First-principles data

[r²SCAN + T-matrix and Boltzmann transport] wurtzite gallium nitride (space group P6_3mc), O_i defect, charge +1, 1 unpaired electron, no free-carrier scattering, 1e20 defects/cm³, averaged over directions (remark: this method missed its lab check on dopants that give free carriers; the defect's scattering is probably a little low; leaves out scattering by the defect's spin or reorientation): lattice thermal conductivity at 300 K (free paths limited by boundaries to 20 nm) = 16.7 W/(m K), lattice thermal conductivity at 300 K (free paths limited by boundaries to 100 nm) = 38.0 W/(m K), lattice thermal conductivity at 300 K (free paths limited by boundaries to 1000 nm) = 75.5 W/(m K)